Computed values

clean monoclinic HfO$_2$(001) slab, surface Hf atom (bonded to 4 O, and to Cl of the adsorbate; 0.8 Å below the adsorbate-free surface's top heavy atom) beside reacted HCl (split into Cl (on Hf) and H (on O)), surface coverage 0.95 nm⁻² | PBEsol ΔSCF on r2SCAN+rVV10 geometries (remark: its lab check passed, but had no case like this; the surface is metastable, as it has a lower form; its calibration, in a metal, may not carry over; other products may be lower; less sure for a transition metal in a compound) | core-level Hf 4f7/2 binding energy (from the vacuum level of the adsorbate-free surface, calibrated to one measured line): 21.74 eV